According to LAK on r²SCAN geometries, c-BN:Mg (F-43m) with Mg_B on 3.12% of B sites, 2.7×10²¹ cm⁻³ (periodic array of neutral dopants, at the undoped r2SCAN lattice, no spin-orbit coupling) (remark: not checked against measurements; its carriers are neither clearly free nor bound) has a ΔEC on doping (host-core aligned) of 0.016 eV, a band-unfolding weight of the CBM state of 97 %, a Mg share of the CB edge of 2.1 % and a CB edge exchange splitting (minority spin minus majority spin) of 0.001 eV. According to r²SCAN on r²SCAN+rVV10 geometries, 2H-WS2 (space group P63/mmc) with Sn replacing 4.17% of the W atoms (7.7×10²⁰ cm⁻³) (bulk layered crystal, periodic array of neutral dopants, at the undoped r2SCAN+rVV10 lattice, no spin-orbit coupling) (remark: not checked against measurements; its carriers are neither clearly free nor bound) has a ΔEC on doping (host-core aligned) of 0.031 eV, a band-unfolding weight of the CBM state of 90 % and a Sn share of the CB edge of 2.3 %. According to HSE06 on r²SCAN+rVV10 geometries, Zr-doped 2H-MoS2 (P63/mmc, 12.5% of Mo sites substituted, 2.3×10²¹ cm⁻³) (bulk layered crystal, periodic array of neutral dopants, at the undoped r2SCAN+rVV10 lattice, no spin-orbit coupling) (remark: not checked against measurements; its carriers are neither clearly free nor bound) has a ΔEC on doping (host-core aligned) of 0.120 eV, a band-unfolding weight of the CBM state of 88 % and a Zr share of the CB edge of 1.0 %. At the LAK on r²SCAN+rVV10 geometries level, 2H-MoS2 (space group P63/mmc) with C replacing 2.08% of the S atoms (7.7×10²⁰ cm⁻³) (bulk layered crystal, periodic array of neutral dopants, at the undoped r2SCAN+rVV10 lattice, no spin-orbit coupling) (remark: not checked against measurements) shows a ΔEC on doping (host-core aligned) of 0.064 eV, a band-unfolding weight of the CBM state of 90 % and a C share of the CB edge of 0.4 %. According to HSE06 on r²SCAN geometries, 4H-SiC (P63mc) with Zn on 6.25% of the Si sites (3.0×10²¹ cm⁻³) (periodic array of neutral dopants, site beside 4 C (hexagonal), at the undoped r2SCAN lattice, site symmetry 3m, no spin-orbit coupling) (remark: not checked against measurements; another form is close in energy, and other methods may prefer it; its carriers are neither clearly free nor bound) has a ΔEC on doping (host-core aligned) of 0.282 eV, a band-unfolding weight of the CBM state of 93 % and a Zn share of the CB edge of 2.6 %. According to LAK on r²SCAN+rVV10 geometries, Sb-doped 2H-MoTe2 (P63/mmc, 6.25% of Te sites substituted, 1.6×10²¹ cm⁻³) (bulk layered crystal, periodic array of neutral dopants, at the undoped r2SCAN+rVV10 lattice, no spin-orbit coupling) (remark: not checked against measurements; its carriers are neither clearly free nor bound) has a ΔEC on doping (host-core aligned) of 0.061 eV, a band-unfolding weight of the CBM state of 95 % and a Sb share of the CB edge of 1.0 %. According to HSE06 on r²SCAN geometries, ZnSe (F-43m) at 6.25% Sb occupancy of the Se site (1.4×10²¹ Sb atoms per cm³) (periodic array of neutral dopants, at the undoped r2SCAN lattice, no spin-orbit coupling) (remark: not checked against measurements; its carriers are neither clearly free nor bound) has a ΔEC on doping (host-core aligned) of 0.188 eV, a band-unfolding weight of the CBM state of 95 % and a Sb share of the CB edge of 3.1 %. According to TASK on r²SCAN+rVV10 geometries, 2H-MoTe2 (space group P63/mmc) with P replacing 1.56% of the Te atoms (4.1×10²⁰ cm⁻³) (bulk layered crystal, periodic array of neutral dopants, at the undoped r2SCAN+rVV10 lattice, no spin-orbit coupling) (remark: not checked against measurements; its carriers are neither clearly free nor bound) has a ΔEC on doping (host-core aligned) of 0.026 eV, a band-unfolding weight of the CBM state of 97 %, a P share of the CB edge of 0.2 % and a CB edge exchange splitting (minority spin minus majority spin) of 0.016 eV.